DFT results

## ScLaSi (I4/mmm)
HSE results
calculated band gap: 0.0 eV

## Cd2Ge2AsP3 (C2)
HSE results
remark: without LO-TO splitting
highest-frequency Γ mode without LO–TO splitting: 385 cm^-1

## ordered YTe0.5Se0.5 (P4mm)
MACE-MPA-0 (machine-learned potential) results
atomic volume: 27 Å³ per atom

## In6P3NSb2 (P3m1)
PET-OMat-S (machine-learned potential) results
atomic volume: 28 Å³ per atom

## Al3Rh (Cmcm)
PET-OMAD-S (machine-learned potential) results
bulk modulus B: 129 GPa

## Cu5Mg (P6/mmm)
SevenNet-0 (machine-learned potential) results
C44: 32.46 GPa
ν_H: 0.353
polycrystalline longitudinal sound velocity: 4.874 km/s
v_t (polycrystal): 2.325 km/s
Debye temperature (elastic): 322.8 K

## AlCuYCa (F-43m), lattice fixed to that of CaYCuGa
HSE results
calculated band gap: 0.0 eV

## Li2NaRbS2 (P4mm)
GGA-PBEsol results
Debye temperature (elastic): 288.7 K

## CuP (Cmcm), on the lattice of RuP
LDA results
remark: doubtful
average Fermi velocity: 6.943 10⁵ m/s

## PbSr2S3 (P-3m1)
r²SCAN results
atomic volume: 27 Å³ per atom

## AuRb2H5 (I4mm), +1.2% biaxial strain parallel to (001)
PET-MAD-S 1.6+D3(BJ) (machine-learned potential) results
atomic volume: 19 Å³ per atom

## Pb6ZnTe7 (I4/mmm)
HSE results
atomic volume: 33 Å³ per atom

## ordered Cs1.5Rb0.5Se (P-4m2)
optPBE-vdW results
lowest zone-centre optic mode frequency (negative when imaginary): 39.12 cm^-1

## CrVMoWC2 (P4mm), lattice fixed to that of NbMoVCrC2
HSE results
remark: without LO-TO splitting
highest-frequency Γ mode without LO–TO splitting: 698 cm^-1

## Al2GaPSb2 (P3m1)
GGA-PBEsol results
Hill shear modulus: 31.17 GPa
Hill-averaged Young's modulus: 79.40 GPa
C11: 101.1 GPa
C12: 36.81 GPa
C13: 32.54 GPa
C33: 121.1 GPa

## CuBaBSe3 (C2/m), under 6 GPa
MACE-MPA-0 (machine-learned potential) results
atomic volume: 22 Å³ per atom

## Cd2BiSbO6 (R-3)
SCAN+rVV10 results
calculated band gap: 2.5 eV

## Ni3CoMn2Sc2 (Fmmm)
r²SCAN results
formation energy per atom: -0.4 eV atom⁻¹

## Al3B2P5 (Imm2)
PET-OMat-S (machine-learned potential) results
formation energy per atom: -0.4 eV atom⁻¹

## NbTaMg4N6 (Cm), +2.4% biaxial strain parallel to (100)
GGA-PBEsol results
remark: without LO-TO splitting
highest-frequency Γ mode without LO–TO splitting: 829 cm^-1

## Al2GaP3 (I-4m2), +2.4% [001] uniaxial strain
r²SCAN results
mean strain normal to the load axis: -0.737 %

## BaSeSO6 (R3)
HSE06+D3(BJ) results
formation energy per atom: -1.5 eV atom⁻¹

## MnPdLaGe2 (I-4m2), +1% biaxial strain parallel to (110)
r2SCAN+rVV10 results
near-Fermi-level density of states (DOS, window half-width ≈ 0.2 eV): 0.310 states/eV per atom
spin polarisation near the Fermi level: 11.78 %
largest single-site spin moment (m_max): 3.985 Bohr magnetons
total energy per atom referenced to zero strain: 2.053 meV atom⁻¹
half-trace of the in-plane stress tensor (compression negative): 1.706 GPa

## InScLaMg (Imm2)
r²SCAN results
atomic volume: 27 Å³ per atom